Computed values

gamma-TiAl in P4/mmm was studied in r2SCAN, where its density of states within about 0.2 eV of the Fermi level equals 0.795 states/eV per atom, its mean Fermi velocity equals 4.098 10⁵ m/s, its Drude plasma energy (mean over directions) equals 4.984 eV, its Drude plasma energy (in the basal plane) equals 5.179 eV, its Drude plasma energy (along c) equals 4.572 eV and its resistivity times mean free path, ρλ (mean over directions) equals 9.216 10⁻¹⁶ Ω m².

Within PBE, L12 Ni₃Ge (uniaxial strain ε = +2.4% along [111]) (remark: doubtful) is found to have a density of states within about 0.2 eV of the Fermi level of 0.505 states/eV per atom.